Calculated properties

Within PET-OMat-S (machine-learned potential), orthorhombic TaIr$_3$ (Pmmn) is found to have a bulk modulus of 322 GPa.